Simulation summary

compound	space group	system	functional	length of the most stretched Zr–Zr bond at 0% tensile strain [angstrom]	length of the most stretched Zr–Zr bond at 1% tensile strain [angstrom]	length of the most stretched Zr–Zr bond at 2.5% tensile strain [angstrom]	length of the most stretched Zr–Zr bond at 3.8% tensile strain [angstrom]	length of the most stretched Zr–Zr bond at 4.4% tensile strain [angstrom]	length of the most stretched Zr–Zr bond at 5% tensile strain [angstrom]
Zr	P63/mmc	in tension along [2-1-10], other stresses relaxed	r2SCAN	3.246	3.279	3.327	3.368	3.388	3.409